First-principles data

| Compound | Space group | Case | Method | Remark | Result |
|---|---|---|---|---|---|
| InGaZnO₄ in the amorphous state | - | O atom (bonded to 1 In, 1 Ga and 2 Zn; to 2 In, 1 Ga and 1 Zn without the defect; 3.69 Å from the defect) at an O vacancy (charge +2; the missing O was bonded to 3 In; nearest metals In at 2.1 Å, In at 2.2 Å, In at 2.2 Å, Zn at 3.0 Å and In at 3.2 Å) | r2SCAN | such values missed their lab check; a learned potential made the glass | ¹⁷O quadrupolar coupling constant C_Q -4.13 MHz; asymmetry parameter η of the electric field gradient tensor 0.44 |
| Al₈Mo₃ | C2/m | Al on Mo's site paired with one Mo vacancy, β = 101° | PBEsol | the same calculation in r2SCAN missed its lab check on diffusion in compounds | effective defect formation energy in the stoichiometric compound at 300 °C 3.22 eV |